Calculated properties

a-InGaZnO4 cooled at a rate of 270 × 10¹² K/s, Ga atom (bonded to 4 O; 3.78 Å from the defect) at an O vacancy (charge +2; the missing O was bonded to 1 In, 1 Ga and 1 Zn; nearest metals Zn at 2.0 Å, In at 2.3 Å, Ga at 2.5 Å, Zn at 3.1 Å and In at 3.3 Å)
functional: HSE06 on r2SCAN geometries
remark: such values missed their lab check; a learned potential made the glass; the sign means little, as η is near 1
quadrupole coupling C_Q of ⁷¹Ga: -8.8 MHz

intralayer interstitial C in free-standing monolayer MoTe2 (2H phase)
functional: HSE06
remark: such sites, shapes and spins missed their lab check
net spin moment (charge 0): 0.0 μB
distance from the C atom to its nearest neighbour, Mo (charge 0): 2.16 Å
Bader charge of the C atom (charge 0): -0.90 e
distance from the C atom to its nearest neighbour, Mo (charge -1): 2.03 Å
Bader charge of the C atom (charge -1): -0.96 e
distance from the C atom to its nearest neighbour, Mo (charge -2): 2.04 Å

clean Si(001)-2×1, with one C atom in the nearest like top site that isn't bonded to the site, reaction Si2H6(g) → Si2H5* + H* (dissociative adsorption) at the two atoms of one dimer (bare Si and bare Si), 2.36 nm² cell
functional: RPBE//r2SCAN+rVV10
remark: r2SCAN+rVV10 missed its lab check on barriers
activation barrier (from the adsorbed state): 0.04 eV
transition-state energy (relative to the separated reactants): 0.17 eV
reverse barrier: 1.84 eV
overall barrier (largest rise from any state to a later one): 0.17 eV

the reaction BH3* → BH2* + H* on Ir(111) precovered with 7.8 F per nm², 1.03 nm² cell
functional: rev-vdW-DF2
remark: this method missed its lab check on clean surfaces' barriers; no saddle was found on the path
energy of the proposed path's top above the adsorbed reactant: 0.32 eV
energy of the proposed path's top above the separately adsorbed products: 0.14 eV

surface reaction Al(CH3CH(CH2)CH3)2(ads) + CoCl2(ads) → Al(CH3CH(CH2)CH3)2Cl(ads) + CoCl(ads) on Al/Co-terminated CoAl(110)
functional: rev-vdW-DF2
remark: the program warned about an electronic state; the barrier may be too low, as DFT didn't follow the whole path
Co-Cl distance in the transition state (breaking bond): 2.71 Å
Al-Cl distance in the transition state (forming bond): 2.50 Å
magnitude of the transition state's imaginary frequency (rigid slab): 14 cm-1
net Bader charge on the adsorbate in the transition state: -0.85 e
zero-point correction to the forward barrier: -0.01 eV

baddeleyite (zirconium(IV) oxide), O self-interstitial, charge +1, spin 1/2, about C1 symmetry, nucleus: Zr with 7 O at 2.07 to 2.27 Å, 3.25 Å from the atom with the most spin
functional: HSE06
remark: this charge is never the stable one; the isotropic part is numerically unsure by about 3 MHz; the isotropic part lacks core polarization
principal ⁹¹Zr hyperfine value (smallest in size): 2.23 MHz
principal ⁹¹Zr hyperfine value (middle in size): 3.22 MHz
principal ⁹¹Zr hyperfine value (largest in size): 3.29 MHz

GaN(10-10) with all top-layer Ga and N atoms singly terminated by OH and H, respectively, etch step *Ga + *NH2 + HF(g) → *Ga-F + NH3(g) (HF turning NH2 into NH3; once the site has reacted with 1 HF), simulation box with 0.99 nm² in-plane area
functional: r2SCAN+rVV10
remark: the saddle covers only a later part of the step; charges from the smooth valence density
Bader charge of the reacting N atom at the transition state: -1.43 e
Bader charge of the reacting F atom at the transition state: -0.81 e
Bader charge of the reacting H atom at the transition state: 0.76 e

N_O defect in a-Ga-Zn-O (Ga/Zn = 1/5), on a fourfold-coordinated O site with Zn neighbors at 1.82, 2.05, 2.12 and 2.18 Å in the defect-free host
functional: HSE06
remark: a learned potential made the glass; not checked against measurements, and a related check on crystals missed; one site in one model
reaction energy of filling the O vacancy (negative if favourable) (from ½N2, charge 0 when empty and -1 when filled, Fermi level at the conduction band minimum): 0.29 eV
reaction energy of filling the O vacancy (negative if favourable) (from ½N2, charge +2 when empty and -1 when filled, Fermi level at the conduction band minimum): -0.22 eV